Crystal & Space group & System & Method & Remark & Result \\
\hline
Si0.5Ge0.5(100)-(2×1), with one H on each dimer atom & - & Si atom (in Cl5Si2; bonded to 3 Cl and Si) of the adsorbed product of the step Si-H* + Si2Cl6 → Si-Si(SiCl3)Cl2* + HCl (SiCl3 = trichlorosilyl), coverage 0.82 per nm² & r2SCAN on r2SCAN+rVV10 geometries & one random arrangement of the alloy; the product may have lower forms & ground-state QTAIM charge of Si 2.03 e; Si Bader charge (core-hole state, incl. hole charge) 1.35 e; adsorbate's uptake of Bader electrons in response to core ionisation (overstates the charge transfer) 0.35 \\
a-Si3N4 with 4.3 NH2 sites and 4.3 NH sites per nm² of surface & - & surface Si atom (bonded to 3 N, and to O of the adsorbate; 1.8 Å below the adsorbate-free surface's top heavy atom) beside reacted 2,2,6,6-tetramethyl-3,5-heptanedione (enol) (inserted into a surface Si-N bond), coverage 0.43 per nm² & r2SCAN on r2SCAN+rVV10 geometries & one small patch, and a learned potential made the glass; the surface is metastable, as it has a lower form; other products may be lower & ground-state QTAIM charge of Si 3.09 e; Si Bader charge (core-hole state, incl. hole charge) 3.02 e \\
4H-SiC & - & substitutional Be on the Si site neighboring substitutional F on the C site (Be_Si–F_C), 4H polytype, charge -1, on the C site with 4 Si at 1.89 Å and the Si site with 4 C at 1.89 to 1.90 Å, atom: Si with 1 F at 1.67 Å and 3 C at 1.83 to 1.86 Å, 1.7 Å from the defect & r²SCAN & - & Si Bader charge q (ground state) 2.85 e; defect-induced change in the Bader charge on silicon 0.11 e \\
monoclinic HfO2 & P21/c & Si on Hf's site next to Zr on Hf's site, charge 0, atom: Si with 4 O at 1.64 to 1.73 Å, part of the defect & r²SCAN & - & Si Bader charge q (ground state) 3.16 e \\
Si(100)-(2×1), with one OH and one H on each dimer, and every OH on the same side of the row & - & surface Si atom (bonded to O and 2 Si, and to Cl of the adsorbate; 1.5 Å below the adsorbate-free surface's top heavy atom) beside reacted SnCl4 (split into Cl3Sn (on Si) and Cl (on Si)), coverage 0.85 per nm² & r2SCAN on r2SCAN+rVV10 geometries & the surface is metastable, as it has a lower form; other products may be lower & ground-state QTAIM charge of Si 1.35 e; Si Bader charge (core-hole state, incl. hole charge) 0.60 e \\